First-principles data

compound & space group & system & theory & remark & result \\
\hline
HfSnS$_2$Se$_2$ & C2/m & In replacing Sn (next to 4 S and 2 Se), 1/4 substitution & BEEF-vdW & doubtful: the moment doesn't fit the electron count, so bands are partly filled on this k-mesh & total spin magnetic moment of the cell 0.846 Bohr magnetons; maximum site-projected spin moment 0.157 Bohr magnetons \\
Zn2SiGeP4 & Pm & - & TASK & - & density of states N(E) averaged over approximately E$_F$ ± 0.4 eV 0.069 states/eV per atom \\
Ga$_3$AlN$_3$As & Pm & neutral N-site vacancy (site 4 of 6), 32-atom cell, chemical potentials of the pure elements & r²SCAN+D4 & doubtful: it includes the strain energy of another functional's geometry & formation enthalpy 2.69 eV \\
(001)-oriented TiTa$_2$Ge$_3$Si$_3$ surface & C2 & slab thickness = 6.7 Å & LDA & - & work function φ 4.57 eV \\
Ba$_6$PtAs$_2$ & P$\bar{1}$ & - & r²SCAN+rVV10 & - & density of states N(E) averaged over approximately E$_F$ ± 0.4 eV 0.642 states/eV per atom \\
Mg2Zn2Al & - & (100) film, about 13 Å thick (on the ordered crystal's own axes) & HSE06 & - & calculated energy gap 0.00 eV \\
V3Rh5 & Amm2 & - & optB86b-vdW & - & density of states N(E) averaged over approximately E$_F$ ± 0.4 eV 1.034 states/eV per atom \\
HfZr$_2$TiN$_4$ & P$\bar{6}$m2 & - & HSE06 & doubtful: it includes the strain energy of another functional's geometry & formation enthalpy -1.73 eV/atom \\
GaVO$_4$ (gallium orthovanadate) & Pnc2 & Si replacing Ga, 25% Si doping & PBEsol+U+SOC & - & total spin magnetic moment of the cell 0.998 Bohr magnetons; maximum site-projected spin moment 0.981 Bohr magnetons; magnitude of the largest atomic orbital magnetic moment 0.011 Bohr magnetons \\
Zr$_3$AgZn$_2$ & P4/mmm & Hf replacing Zr (13-fold site), 1/12 substitution & PBEsol & - & mean distance between the dopant and its 13 nearest neighbours 3.023 Å; relative variation of the volume per atom -0.280 % \\
HgN$_2$ & C2/m & - & PBEsol & - & length of lattice vector a 3.405 Å; b 5.771 Å; ρ 4.948 g/cc; average nearest-neighbor distance 1.851 Å; angle β between the conventional lattice vectors a and c 95.01 °; shortest interatomic distance 1.101 Å \\
(11$\bar{2}$0)-oriented LiNbO3-type magnesium titanium trioxide surface & - & slab thickness = 7.6 Å & PBEsol & - & γ$_{surf}$ 1.43 J/m2 \\